Within r²SCAN, a neutral As vacancy (next to 3 La and 3 Sb) in LaSb2As3 (P-6m2) (24-atom cell) is found to have a DOS near E_F (about ±0.4 eV) of 0.419 states/eV per atom.
Within rVV10, trigonal W2Mo2S3Se5 (P3m1) is found to have a lattice constant a of 3.300 angstrom and a unit-cell edge length c of 25.77 angstrom.